{"compound": "Si", "system": "Na_i–Au_Si pair, charge +1, spin 1/2, about Cs symmetry", "method": "DD-PBE0 on HSE06 geometries", "remark": "the ground state is unsure", "total net spin on gold atoms [electrons]": 0.14, "total net spin on sodium atoms [electrons]": 0.01, "total net spin on silicon atoms [electrons]": 0.85}